Calculated properties

aqueous [IrCl(H2O)5]³⁺ (octahedral, doublet) was studied in B3LYP-D4/C-PCM with no outer waters, where its iridium–chlorine bond length equals 2.247 angstrom, its minimum Ir–O(H2O) bond distance equals 2.011 angstrom and its longest Ir–OH2 bond length equals 2.056 angstrom.